{"compound": "Au4 Ge4 La3", "space_group": "Immm", "method": "r2SCAN", "volume [Å³/atom]": 22.7}
{"compound": "B2 Co1 Cr1", "space_group": "Amm2", "method": "PBEsol", "volume [Å³/atom]": 7.9}
{"compound": "As1 Cr1 Se1 Zn1", "space_group": "P3m1", "method": "r2SCAN", "largest atomic moment [μB]": 3.05, "magnetisation [T]": 0.44, "size of the spin polarisation at Fermi level [%]": 71, "lead of parallel spins over the best other order [meV per magnetic atom]": 5}
{"compound": "Cl6 Ni1 Pd1 Tl2", "space_group": "Fm3̄m", "method": "r2SCAN+rVV10", "calculated least direct gap [eV]": 0.85}
{"compound": "Na1 Ni2 O6 Sb1", "space_group": "C2/m", "method": "r2SCAN+U", "volume [Å³/atom]": 12.7}
{"compound": "Mg8Mn3O11", "space_group": "R-3m", "method": "r2SCAN+U", "density [g/cm³]": 4.14, "energy above competing phases [meV/atom]": 14}
{"compound": "barium tellurite (BaTeO₃)", "space_group": "R3m", "method": "r2SCAN", "magnetic moment [μB/atom]": 0.00}
{"compound": "Cu1 S4 Ta2", "space_group": "R3m", "method": "r2SCAN", "volume [Å³/atom]": 18.0}
{"compound": "Al2 Cu1 Ni1", "space_group": "Cmmm", "method": "the RPA on formation and cohesion (on PBEsol's orbitals)", "formation energy by the RPA [eV per atom]": -0.43}
{"compound": "Pd4Pt3Cu4", "space_group": "Immm", "method": "r2SCAN", "magnetic moment [μB/atom]": 0.00}
{"compound": "Bi1 I1 O2 Pd1", "space_group": "Cmcm", "method": "HSE06", "formation energy [eV/atom]": -0.66}
{"compound": "Cd3 Cs1 S5 Sc1", "space_group": "R3m", "method": "PBEsol", "rise of pressure for each kelvin at fixed volume and 300 K by PBEsol [MPa/K]": 1.54}
{"compound": "(C₄H₈S₂)(Br₂)", "space_group": "C2/m", "method": "r2SCAN+D4", "formation energy [eV/atom]": -0.12}
{"compound": "H6 Li2 Ni1", "space_group": "Fm3̄m", "method": "r2SCAN", "volume [Å³/atom]": 7.2}
{"compound": "double perovskite Sr₂InOsO₆", "method": "r2SCAN", "density [g/cm³]": 7.29, "energy above competing phases [meV/atom]": -38, "cohesive energy [eV/atom]": 5.35}
{"compound": "Be1 Si1 U1", "space_group": "P6₃/mmc", "system": "no spin", "method": "r2SCAN", "density [g/cm³]": 9.33, "cohesive energy [eV/atom]": 4.82, "states at Fermi level [per eV per atom]": 0.977}